Calculated properties

| crystal | space group | theory | result |
|---|---|---|---|
| Fr2YbAgCl6 | Fm-3m | r²SCAN+rVV10 | maximum spin moment within an atomic sphere 0.79 μB |
| Sc3FeGe3 | C2/m | r2SCAN meta-GGA | maximum spin moment within an atomic sphere 2.27 μB |
| CoNb2S4 | Pnnm | r2SCAN meta-GGA | maximum spin moment within an atomic sphere 2.04 μB; energy difference E_non-AM − EAM between the most stable non-altermagnetic and altermagnetic orders -71 meV per magnetic atom |
| PbOsO3 | Fd-3m | r2SCAN meta-GGA | maximum spin moment within an atomic sphere 0.81 μB |
| weberite-type Gd3TaO7 | C222_1 | r2SCAN meta-GGA | maximum spin moment within an atomic sphere 6.87 μB; avg. spin splitting (VBM − 1 eV to VBM) 0.011 eV; splitting between spin-up and spin-down bands averaged over the bottom 1 eV of empty states 0.007 eV; energy difference E_non-AM − EAM between the most stable non-altermagnetic and altermagnetic orders 0.1 meV per magnetic atom |
| FeTiF6 | C2 | r²SCAN+U | maximum spin moment within an atomic sphere 3.50 μB |
| ZrVAt6 | P-31m | r²SCAN+rVV10 | maximum spin moment within an atomic sphere 2.56 μB |
| Zr3CoGe2 | Pnma | r2SCAN meta-GGA | maximum spin moment within an atomic sphere 0.86 μB; avg. spin splitting (VBM − 1 eV to VBM) 0.023 eV; splitting between spin-up and spin-down bands averaged over the bottom 1 eV of empty states 0.028 eV; maximal spin polarization P of the charge current 8 %; energy difference E_non-AM − EAM between the most stable non-altermagnetic and altermagnetic orders 0.4 meV per magnetic atom |
| KGdHgSe3 | Cmcm | r²SCAN+rVV10 | maximum spin moment within an atomic sphere 6.98 μB; energy difference E_non-AM − EAM between the most stable non-altermagnetic and altermagnetic orders -1.0 meV per magnetic atom |
| Ta4MoFe3 | Pmmm | r2SCAN meta-GGA | maximum spin moment within an atomic sphere 1.68 μB |
| TiCuIn | P6_3/mmc | r2SCAN meta-GGA | maximum spin moment within an atomic sphere 0.73 μB; energy difference E_non-AM − EAM between the most stable non-altermagnetic and altermagnetic orders -29 meV per magnetic atom |
| NbVS4 | Cmm2 | r²SCAN+rVV10 | maximum spin moment within an atomic sphere 1.14 μB |
| La2MnSnSe5 | Cmc2_1 | r²SCAN+rVV10 | maximum spin moment within an atomic sphere 4.09 μB; energy difference E_non-AM − EAM between the most stable non-altermagnetic and altermagnetic orders -50 meV per magnetic atom |
| Y3Co2Ga | P4/mmm | r2SCAN meta-GGA | maximum spin moment within an atomic sphere 1.48 μB |
| NaCuPtO4 | C2/m | r²SCAN+U | maximum spin moment within an atomic sphere 0.70 μB; energy difference E_non-AM − EAM between the most stable non-altermagnetic and altermagnetic orders -34 meV per magnetic atom |
| RbGdSeS | R3m | r²SCAN+rVV10 | maximum spin moment within an atomic sphere 6.98 μB |
| NiOBr | P4/nmm | r²SCAN+U+rVV10 | maximum spin moment within an atomic sphere 1.60 μB |
| CuCo3(PO4)4 | Pm | r²SCAN+U | maximum spin moment within an atomic sphere 3.01 μB |
| Zn4MnSe5 | Cm | r2SCAN meta-GGA | maximum spin moment within an atomic sphere 4.26 μB |
| ordered USe1.5S0.5 | C2/m | r²SCAN+rVV10 | maximum spin moment within an atomic sphere 1.99 μB |
| La3CuAl2O9 | P-3m1 | r2SCAN meta-GGA | maximum spin moment within an atomic sphere 1.05 μB |
| TlUOsO6 | Imma | r2SCAN meta-GGA | maximum spin moment within an atomic sphere 1.01 μB; energy difference E_non-AM − EAM between the most stable non-altermagnetic and altermagnetic orders -1.3 meV per magnetic atom |
| Tl3Fe2Cl9 | P-3m1 | r²SCAN+U+rVV10 | maximum spin moment within an atomic sphere 3.96 μB |
| TlAgFe2I8 | C2/m | r²SCAN+U+rVV10 | maximum spin moment within an atomic sphere 3.80 μB |